Simulation summary

1. bare W(110), surface W atom (bonded to 10 W, and to Ga and C of the adsorbate; 0.1 Å above the adsorbate-free surface's top heavy atom) beside the adsorbed product of the step GaMe3 → GaMe2* + Me*, coverage 0.88 per nm²: PBEsol ΔSCF on r2SCAN+rVV10 geometries (remark: its lab check passed, but had no case like this; the product may have lower forms) core-level W 4f7/2 binding energy (from the Fermi level, calibrated to one measured line) 31.33 eV, core-level W 4f7/2 binding-energy shift (relative to the substrate's own line) -0.06 eV